Calculated properties

| crystal | functional | remark | energy of Nb in the substitutional position above its ground-state configuration there [eV] | E(Nb_Ru + V_Ru pair) − E(most stable Nb state there) [eV] |
|---|---|---|---|---|
| Nb diffusion along the (11-22)[1-100] symmetric tilt grain boundary in hcp Ru | RPBE | the same calculation in r2SCAN missed its lab check | 0.00 | 1.89 |